{"formula": "Mn on the Si site at the Σ5 (310)[001] symmetric tilt GB in CaF₂-type CoSi₂", "case": "1.12 solute atoms/nm²", "xc": "r²SCAN", "remark": "not checked against measurements; a lower structure may exist", "segregation energy from the same sort of site in bulk CoSi2 (negative if bound) (most stable site) [eV]": -0.99}